Calculated properties

At the r²SCAN+SOC level, Pb2CdO2BrCl [Cm] shows a spin splitting of the valence band of 0.00 meV, a linear spin-splitting coefficient for holes of 0.06 eV Å and a conduction-band spin splitting of 5 meV.
According to r²SCAN+SOC, Br3CuLi2 [Imm2, No. 44] has a spin splitting of the valence band of 8 meV, a linear spin-splitting coefficient for holes of 0.20 eV Å and a conduction-band spin splitting of 0.00 meV.
At the r²SCAN+SOC level, Cl6KLaRb2 [P21/c, No. 14] shows a spin splitting of the valence band of 0.00 meV, a linear spin-splitting coefficient for holes of 0.00 eV Å, a conduction-band spin splitting of 0.00 meV and a spin-splitting strength α in the conduction band of 0.00 eV Å.
According to r²SCAN+SOC, RbNb4Br11 [Pmma] has a spin splitting of the valence band of 0.00 meV, a linear spin-splitting coefficient for holes of 0.00 eV Å, a conduction-band spin splitting of 0.00 meV and a spin-splitting strength α in the conduction band of 0.00 eV Å.
At the r²SCAN+SOC level, Cl2Rh2SSe [Cm, No. 8] shows a spin splitting of the valence band of 15 meV, a conduction-band spin splitting of 1 meV and a spin-splitting strength α in the conduction band of 0.12 eV Å.
According to r²SCAN+SOC, AlH6Y [R-3m, No. 166] has a spin splitting of the valence band of 0.00 meV, a linear spin-splitting coefficient for holes of 0.00 eV Å, a conduction-band spin splitting of 0.00 meV and a spin-splitting strength α in the conduction band of 0.00 eV Å.
At the r²SCAN+SOC level, C22H18Cl2N2Pd [P-1, No. 2] shows a spin splitting of the valence band of 0.00 meV, a linear spin-splitting coefficient for holes of 0.00 eV Å, a conduction-band spin splitting of 0.00 meV and a spin-splitting strength α in the conduction band of 0.00 eV Å.
According to r²SCAN+SOC, CuLaMgP2 [P3m1, No. 156] has a spin splitting of the valence band of 0.00 meV and a conduction-band spin splitting of 0.00 meV.
According to r²SCAN+SOC, KSSeY [R3m, No. 160] has a spin splitting of the valence band of 0.00 meV and a conduction-band spin splitting of 0.00 meV.
At the r²SCAN+SOC level, K3Se8Y3Zr [R-3m, No. 166] shows a spin splitting of the valence band of 0.00 meV, a linear spin-splitting coefficient for holes of 0.00 eV Å, a conduction-band spin splitting of 0.00 meV and a spin-splitting strength α in the conduction band of 0.00 eV Å.
At the r²SCAN+SOC level, O12Se2Ta3Tl [P-3m1, No. 164] shows a spin splitting of the valence band of 0.00 meV, a linear spin-splitting coefficient for holes of 0.00 eV Å, a conduction-band spin splitting of 0.00 meV and a spin-splitting strength α in the conduction band of 0.00 eV Å.
At the r²SCAN+SOC level, Cs3CuS9Te [Cmce, No. 64] shows a spin splitting of the valence band of 0.00 meV, a linear spin-splitting coefficient for holes of 0.00 eV Å, a conduction-band spin splitting of 0.00 meV and a spin-splitting strength α in the conduction band of 0.00 eV Å.
According to r²SCAN+SOC, BaMoN3 [C2/m, No. 12] has a spin splitting of the valence band of 0.00 meV, a linear spin-splitting coefficient for holes of 0.00 eV Å, a conduction-band spin splitting of 0.00 meV and a spin-splitting strength α in the conduction band of 0.00 eV Å.
According to r²SCAN+SOC, C30H26N12S2 [P-1, No. 2] has a spin splitting of the valence band of 0.00 meV, a linear spin-splitting coefficient for holes of 0.00 eV Å, a conduction-band spin splitting of 0.00 meV and a spin-splitting strength α in the conduction band of 0.00 eV Å.
At the r²SCAN+SOC level, CdCsLaSe3 [Cmcm, No. 63] shows a spin splitting of the valence band of 0.00 meV, a linear spin-splitting coefficient for holes of 0.00 eV Å, a conduction-band spin splitting of 0.00 meV and a spin-splitting strength α in the conduction band of 0.00 eV Å.
At the r²SCAN+SOC level, KCuP2O6 [C2/c] shows a spin splitting of the valence band of 0.00 meV, a linear spin-splitting coefficient for holes of 0.00 eV Å, a conduction-band spin splitting of 0.00 meV and a spin-splitting strength α in the conduction band of 0.00 eV Å.
At the r²SCAN+SOC level, AsSe3Si [R-3, No. 148] shows a spin splitting of the valence band of 0.00 meV, a linear spin-splitting coefficient for holes of 0.00 eV Å, a conduction-band spin splitting of 0.00 meV and a spin-splitting strength α in the conduction band of 0.00 eV Å.
According to r²SCAN+SOC, strontium stannate [P21/c, No. 14] has a spin splitting of the valence band of 0.00 meV, a linear spin-splitting coefficient for holes of 0.00 eV Å, a conduction-band spin splitting of 0.00 meV and a spin-splitting strength α in the conduction band of 0.00 eV Å.
At the r²SCAN+SOC level, BaRh4Se8 [C2/m, No. 12] shows a spin splitting of the valence band of 0.00 meV, a linear spin-splitting coefficient for holes of 0.00 eV Å, a conduction-band spin splitting of 0.00 meV and a spin-splitting strength α in the conduction band of 0.00 eV Å.
According to r²SCAN+SOC, C20H13N3S [P-1, No. 2] has a spin splitting of the valence band of 0.00 meV, a linear spin-splitting coefficient for holes of 0.00 eV Å, a conduction-band spin splitting of 0.00 meV and a spin-splitting strength α in the conduction band of 0.00 eV Å.
At the r²SCAN+SOC level, F6LiNaZn2 [C2/c, No. 15] shows a spin splitting of the valence band of 0.00 meV, a linear spin-splitting coefficient for holes of 0.00 eV Å, a conduction-band spin splitting of 0.00 meV and a spin-splitting strength α in the conduction band of 0.00 eV Å.
According to r²SCAN+SOC, H7Mg3Re [P63/mmc, No. 194] has a spin splitting of the valence band of 0.00 meV, a linear spin-splitting coefficient for holes of 0.00 eV Å, a conduction-band spin splitting of 0.00 meV and a spin-splitting strength α in the conduction band of 0.00 eV Å.
At the r²SCAN+SOC level, As2SrZn2 [I4/mmm, No. 139] shows a spin splitting of the valence band of 0.00 meV, a linear spin-splitting coefficient for holes of 0.00 eV Å, a conduction-band spin splitting of 0.00 meV and a spin-splitting strength α in the conduction band of 0.00 eV Å.
At the r²SCAN+SOC level, ClHRb2 [R-3m, No. 166] shows a spin splitting of the valence band of 0.00 meV, a linear spin-splitting coefficient for holes of 0.00 eV Å, a conduction-band spin splitting of 0.00 meV and a spin-splitting strength α in the conduction band of 0.00 eV Å.